r2SCAN meta-GGA gives a Ga atom (bonded to 4 O; 3.97 Å from the defect) at an O vacancy holding two H (charge 0; as two H on metals; the missing O was bonded to 2 In and 1 Ga; nearest metals Ga at 1.7 Å, In at 2.0 Å, In at 2.4 Å, Ga at 3.3 Å and Zn at 3.8 Å) in amorphous InGaZnO4 of low density (4.75 g/cm³) (remark: not checked against measurements; a learned potential made the glass; with the core hole its sign may differ) an initial-state ΔBE(Ga 1s) vs. the Ga mean in the defect-free film of -0.06 eV and a Ga 1s binding energy shift in the initial-state approximation, relative to the same atom without the defect of -0.40 eV.
r2SCAN meta-GGA gives a Ga atom (bonded to 4 O; 2.86 Å from the defect) at an O vacancy holding one H (charge -1; as H on metal; the missing O was bonded to 3 Ga; nearest metals Ga at 1.7 Å, Ga at 1.9 Å, Ga at 2.2 Å, Ga at 2.7 Å and Ga at 3.2 Å) in amorphous Ga2O3 (remark: not checked against measurements; a learned potential made the glass; metals trap two of the electrons, and in HSE06 such forms are almost never as stable as charge +1; without the cell's charged background, about 0.2 eV higher per unit of positive charge; with the core hole its sign may differ) an initial-state ΔBE(Ga 1s) vs. the Ga mean in the defect-free film of 0.28 eV and a Ga 1s binding energy shift in the initial-state approximation, relative to the same atom without the defect of -0.17 eV.